Computed values

cubic hafnium nitride (111) surface (#225), uppermost N in a slab model cut with steps, 15.7 Å thick, lateral cell dimensions 3.20 by 5.54 Å
functional: DFT (r2SCAN)
remark: r2SCAN probably overstates the clean faces' magnetism
q_Bader: -1.60 e
closest N-Hf contact: 2.016 Å

cubic tantalum nitride (110) surface (#225), 15.5 Å slab, a cut that shares one atomic plane's atoms between the two sides, with N outermost on one side and Ta on the other, reconstructed in a cell of 3.11 × 8.79 Å, on the side cut with N outermost, for the N atom 1.52 Å below the outermost atom
functional: DFT (r2SCAN)
remark: in r2SCAN the structure is unstable, or nearly so, even before it's strained; may depend on the slab's thickness; r2SCAN probably overstates the clean faces' magnetism; the clean faces are a reconstruction, which may need heat to form; the slab may have begun to change phase, so it may depend on the thickness; the slab has begun to turn into another phase
q_Bader: -1.55 e
closest N-Ta contact: 1.942 Å

HfC (Fm-3m), (110) surface, 16.4 Å slab, with a stepped cut in a cell of 4.64 × 6.56 Å, for the C atom 1.47 Å below the outermost atom
functional: DFT (r2SCAN)
q_Bader: -1.90 e
closest C-Hf contact: 2.129 Å

cubic lithium fluoride (211) surface (#225), uppermost F in a slab model cut with steps, 15.5 Å thick, lateral cell dimensions 5.64 by 6.91 Å
functional: DFT (r2SCAN)
remark: the clean faces are a reconstruction, which may need heat to form
q_Bader: -0.91 e
closest F-Li contact: 1.835 Å

orthorhombic iridium monosilicide (100) surface (#62), MnP-type structure, axes b < a < c, 16.6 Å slab, with a stepped cut in a cell of 6.50 × 7.06 Å at 63°, on one of the slab's two faces, for the Ir atom 0.69 Å below the outermost atom
functional: DFT (r2SCAN)
q_Bader: -1.17 e
closest Ir-Si contact: 2.264 Å

HfSi2 (Cmcm), (110) surface, C49 structure, axes c < a < b, 17.7 Å slab, cut between atomic planes 0.70 Å apart, with Si outermost on both sides, reconstructed in a cell of 3.64 × 15.05 Å, on one of the slab's two faces, for the Hf atom 1.41 Å below the outermost atom
functional: DFT (r2SCAN)
remark: r2SCAN probably overstates the clean faces' magnetism; may depend on the slab's thickness; the slab may have begun to change phase, so it may depend on the thickness
q_Bader: 1.32 e
closest Hf-Si contact: 2.688 Å
magnetic moment on the atom: 0.07 Bohr magnetons